At the r2SCAN with spin–orbit coupling level, rutile platinum(IV) oxide (remark: The undoped crystal's own electrons and holes change the coefficient by 10 μV/K or more up to 10²¹ per cm³ at 300 K, up to 10²¹ at 600 K and up to 10²¹ at 900 K, and the second set's often at heavier doping and lower temperature too. Those values, of which some even have their sign reversed, hang on the overlap, and on giving electrons and holes the same relaxation time. r2SCAN can close a real gap. HSE06 gives these bands a gap of 0.74 eV) shows a undoped Seebeck coefficient with scattering by density of states (300 K) of 10 μV/K, a undoped Seebeck coefficient with scattering by density of states (600 K) of -23 μV/K and a undoped Seebeck coefficient with scattering by density of states (900 K) of -61 μV/K.